Crystal; System; Method; Remark; Minimum energy thermochemically required for the reaction at 0 K [eV]
dissociative electron attachment to Pd(OH)(hexafluoroacetylacetonate) in the gas phase, giving Pd(OH) + the hexafluoroacetylacetonate anion; hfac: hexafluoroacetylacetonato; PBE0-D3(BJ)//ωB97X-D3(BJ); not checked against measurements; -0.97
gas-phase dissociative electron attachment e⁻ + TiPh(OMe)3 → TiPh(OMe)2 + OCH3⁻; -; B2GP-PLYP-D3(BJ)//ωB97X-D3(BJ); not checked against measurements; 2.95
gas-phase dissociative electron attachment e⁻ + MnCp(CO)2(PF3) → MnCp(CO)2 + PF3⁻; -; ωB97M-V//ωB97X-D3(BJ); "not checked against measurements; the double hybrid and the other functionals disagree; a ground state's spin is unsure"; 2.19
gas-phase ion-pair formation e⁻ + AuMe3(PMe3) → AuMe3⁻ + PMe3⁺ + e⁻; -; CCSD(T)//ωB97X-D3(BJ); not checked against measurements; 8.46